Crystal  Space group  Theory  Static permittivity
Mg2SeTe  I-42d  r2SCAN  7.1